PbPtS2Se2 (space group Imm2) | DFT (PBEsol) | formation energy -0.2 eV per atom